Within r²SCAN, Li2O (Fm-3m) (+1.5% uniaxial strain along [111]) is found to have an electron effective mass of 0.52 mₑ.
Within r²SCAN, TiGeN2O (Cc, No. 9) is found to have an electron effective mass of 2.15 mₑ.
RhClI2 (C2/m) was studied in SCAN+rVV10, where its electron effective mass equals 1.00 mₑ.
Within GGA-PBEsol, Ca2AuN (R3m, No. 160) is found to have an electron effective mass of 0.14 mₑ.
Within GGA-PBEsol, GaSbSSe3 (P1, No. 1) is found to have an electron effective mass of 0.54 mₑ.
CaAgPO4 (I-4) was studied in GGA-PBEsol, where its electron effective mass equals 0.56 mₑ.
BiGaO2S (P4mm, No. 99) was studied in r2SCAN+D3(BJ), where its electron effective mass equals 0.31 mₑ.
Within r²SCAN, Al5P3Sb2 (R3m, No. 160) is found to have an electron effective mass of 0.35 mₑ.
Within r²SCAN, Na2MnSnCl6 (R3, No. 146) is found to have an electron effective mass of 1.67 mₑ.
Within r²SCAN, Ag3AsS4 (silver tetrathioarsenate) (I-42m, No. 121) is found to have an electron effective mass of 0.15 mₑ.
RbCdBiF6 (P312, No. 149) was studied in GGA-PBEsol, where its electron effective mass equals 1.15 mₑ.
KSeO2H (P2_1/m, No. 11) was studied in GGA-PBEsol (remark: doubtful), where its electron effective mass equals 1.09 mₑ.